Simulation summary

antipolar orthorhombic (Pbca) ZrO2 with Ce on 6.25% of the cation sites, clamped to the polar phase's (111) plane at +1% biaxial strain, in its own lowest orientation, one quasi-random Zr30Ce2O64 cell
functional: DFT (LDA)
remark: not checked against measurements
ΔE relative to the polar Pca2_1 film: -7.3 meV per formula unit

non-polar orthorhombic Hf0.5Zr0.5O2 (space group Pbcn), lattice-matched to the polar phase's (011) plane under +2% biaxial strain, own minimum-energy orientation, cation disorder from a single Hf16Zr16O64 SQS
functional: DFT-r2SCAN
remark: not checked against measurements
ΔE relative to the polar Pca2_1 film: 65.7 meV per formula unit